Computed values

Crystal, Symmetry, Case, Functional, Result
Sr₃Mg₂, P4/mbm, -, r2SCAN+SOC, density of states within about 0.4 eV of the Fermi energy 1.008 states/eV per atom
Nb₂In₅, P4/mbm, -, rev-vdW-DF2, density of states within about 0.4 eV of the Fermi energy 0.451 states/eV per atom
V₃B₂, P4/mbm, "lead substituting for vanadium (Pb_V) (6-fold site), 1 in every 18 substituted", HSE06 hybrid DFT, density of states within about 0.4 eV of the Fermi energy 0.266 states/eV per atom
BaPtAl₂, Cmcm, "neutral barium-site vacancy (VBa), 32-atom supercell", MS-B86bl, density of states within about 0.4 eV of the Fermi energy 0.490 states/eV per atom
TaPt2Se4STe, Cm, -, rev-vdW-DF2, density of states within about 0.4 eV of the Fermi energy 0.383 states/eV per atom; ΔH_mix relative to TaPt₂Se₅Te (Cm) and TaPt₂S₅Te (Cm) 2.735 meV per atom
SrAlGa₅, P4mm, -, r2SCAN-L, density of states within about 0.4 eV of the Fermi energy 0.297 states/eV per atom
SrRuO₃, I4/mcm, "cadmium substituting for ruthenium (CdRu), 1 in every 8 substituted", DFT-LDA, density of states within about 0.4 eV of the Fermi energy 0.622 states/eV per atom; degree of spin polarisation around E_F 0.86 %; cell spin magnetic moment 10.41 Bohr magnetons; largest local spin magnetic moment μ_spin 1.420 Bohr magnetons
VSiSb, P4/nmm, "neutral silicon-on-antimony antisite defect (Si_Sb), 24-atom supercell", HSE06 hybrid DFT, density of states within about 0.4 eV of the Fermi energy 0.233 states/eV per atom